First-principles data

Task: estimate the r2SCAN result for Y3IrO(130) surface (space group Cmcm).
Answer: work function Φ 3.29 eV

Q: What does HSE06 give for InGeAsO6 (space group P312)?
A: The cell volume per atom is 10.4 A^3/atom.

Q: What does HSE06 give for La7YGa8O24 (space group Pm)?
A: The cell volume per atom is 11.7 A^3/atom.

Q: What does r2SCAN give for the (20-1) surface plane of potassium thorium phosphate (KTh2(PO4)3) (space group C2/c)?
A: The γ_surf is 0.54 J m⁻².

Task: estimate the r2SCAN result for NaNb4C3As2 (space group R-3m).
Answer: magnetization M 0.00 μ_B/atom

Task: estimate the r2SCAN result for Fe19As10 (space group P4).
Answer: cell volume per atom 14.1 A^3/atom

Q: What does r2SCAN give for Cu12Sb3AsS16 (space group Amm2)?
A: The formation enthalpy is -0.30 eV per atom.

Task: estimate the r2SCAN result for Na3CrO4(110) surface (space group Pmn2_1).
Answer: ionization potential (IP) 2.38 eV

Q: What does r2SCAN give for La3InHf5Se3S10 (space group Fmm2)?
A: The magnetization M is 0.00 μ_B/atom.

Task: estimate the r²SCAN+U result for potassium permanganate (KMnO4) (space group Pnma).
Answer: calculated direct band gap 2.29 eV

Q: What does r2SCAN give for Sr3Yb2As3(10-10) surface (space group P6_3/mcm) (remark: on the Sr side of (10−10), next to Sr and Yb)?
A: The dissociative chemisorption energy of NH3 with fragments on neighbouring sites at the r²SCAN level is -3.36 eV.

Q: What does r2SCAN give for YbAlV2O8(11-2) surface (space group C2/m)?
A: The γ_surf is 0.70 J m⁻².

Task: estimate the r2SCAN result for TaW2MoTcO15 (space group P2_1).
Answer: density 5.68 g cm⁻³, formation energy ΔEcp relative to the most competing phases 19 meV/atom and E_coh per atom 6.10 eV per atom

Task: estimate the r2SCAN result for Na2MgAlGe2 (space group P-4m2).
Answer: formation enthalpy -0.24 eV per atom

Task: estimate the r2SCAN result for Th2Cu3Ag (space group P6/mmm).
Answer: magnetization M 0.00 μ_B/atom

Task: estimate the r2SCAN result for Zn27Se26 (space group F-43m).
Answer: magnetization M 0.00 μ_B/atom

Q: What does r2SCAN give for La3AsS2 (space group I4/mmm)?
A: The cell volume per atom is 27.0 A^3/atom.

Q: What does r2SCAN give for the (0001) surface of ScV2C2 (space group R-3m)?
A: The γ_surf is 2.06 J m⁻².

Q: What does r2SCAN give for calcium arsenate (Ca3(AsO4)2) (space group C2/c)?
A: The magnetization M is 0.00 μ_B/atom.

Task: estimate the r2SCAN result for ScGe3Nb10S20 (space group C2/m).
Answer: magnetization M 0.00 μ_B/atom

Task: estimate the r²SCAN+D3 result for Zr13Te18 (space group P-31m).
Answer: G-modulus 27 GPa and Young's modulus (Y) 68 GPa

Task: estimate the r2SCAN result for CuZnSc2GaO6 (space group P2_1/m).
Answer: formation enthalpy -2.59 eV per atom

Q: What does r²SCAN+rVV10 give for Th2HgTe (space group Fm-3m)?
A: The cell volume per atom is 28.1 A^3/atom.

Q: What does r2SCAN give for Ba6CaNi2W3O18 (space group P-3m1)?
A: The cell volume per atom is 13.7 A^3/atom.

Task: estimate the PBEsol result for Li2Pd2Al (space group I4/mmm).
Answer: cell volume per atom 14.1 A^3/atom

Task: estimate the r²SCANh result for Ba3Si2Te2 (space group P2/c).
Answer: calculated direct band gap 1.74 eV, bandgap calculated with spin–orbit coupling (SOC) 1.69 eV, density 4.18 g cm⁻³ and formation energy ΔEcp relative to the most competing phases 102 meV/atom

Task: estimate the r²SCAN+rVV10 result for (NH4)3CuAl4(NH3)F16 (space group P1).
Answer: magnetization M 0.00 μ_B/atom

Q: What does r2SCAN give for thorium digermanide (ThGe2) (space group Cmcm) (elements: metals)?
A: The lowest antisite pair formation energy is 2.94 eV.

Task: estimate the band alignment (HSE06, as a correction to r²SCAN+rVV10) result for the (112) surface of NaLiCdSnS4 (space group P2/m).
Answer: energy difference EC − E(H⁺/H₂) at pH 7 (HSE06, vacuum scale) -0.52 eV, OER driving force of photogenerated holes at pH 7 from HSE06 0.63 eV and limiting overpotential available for splitting neutral water on the most stable crystal face at the HSE06 level -0.52 eV

Task: estimate the r²SCAN+rVV10 result for half-Heusler ZrNiSn (space group F-43m).
Answer: density 7.88 g cm⁻³, formation energy ΔEcp relative to the most competing phases -191 meV/atom and E_coh per atom 5.56 eV per atom
In the lab, it shows a density of 7.81 g/cm³ (MgAgAs type, X-ray density, X-ray powder diffraction).

Task: estimate the HSE06 result for Cu2V4O11 (space group C2/m).
Answer: calculated energy gap 1.26 eV

Task: estimate the r²SCAN+rVV10 result for cubic inverse perovskite Ca3SiO(211) surface.
Answer: γ_surf 1.18 J m⁻²